{"formula": "Ru2Si", "sg": "No. 225", "case": "8 GPa", "xc": "DFT (r2SCAN)", "computed Eg [eV]": 0.00}
{"formula": "AsK4Na2P", "sg": "No. 187", "case": "in the K4Na2PSb lattice", "xc": "hybrid DFT (HSE06)", "computed Eg [eV]": 0.65}
{"formula": "Ba4SbTe2Cl", "sg": "I4/mmm", "case": "on the lattice of Sr4SbTe2Cl", "xc": "DFT-PBEsol", "computed Eg [eV]": 0.00}
{"formula": "Ba4Bi2O", "sg": "No. 139", "xc": "vdW-DF3-opt1", "computed Eg [eV]": 0.51}